Computed values

We ran rev-vdW-DF2 on solid Sn(C5H10NS2)2(tBu)2 (C5H10NS2 has SMILES CC(C)N(C)C(=S)[S-]) (crystalline molecular solid, P2/c symmetry, primitive-cell Z = 2) and found that its mean Sn-S bond length is 2.617 Å, its mean Sn-C bond length is 2.284 Å, its shortest intermolecular S-H contact is 2.79 Å, its shortest intermolecular H-H contact is 2.19 Å and its shortest intermolecular C-C contact is 3.43 Å.
We ran rev-vdW-DF2 on solid Sn(S2CNEt2)2(Me)2 (crystalline molecular solid, C2/c symmetry, primitive-cell Z = 6) and found that its mean Sn-S bond length is 2.581 Å, its mean Sn-C bond length is 2.152 Å, its shortest intermolecular S-H contact is 2.72 Å, its shortest intermolecular S-S contact is 3.50 Å, its shortest intermolecular C-H contact is 2.75 Å and its shortest intermolecular Sn-S contact is 4.10 Å.